First-principles data

| crystal | system | theory | remark | solute segregation energy to the energetically preferred site from a substitutional site in bulk MoSi2 (negative if bound) [eV] |
|---|---|---|---|---|
| Mn replacing Si at the (211) twin in C11b-structured MoSi2 | one solute per 0.85 nm² of boundary area | DFT-r2SCAN | not checked against measurements | -1.44 |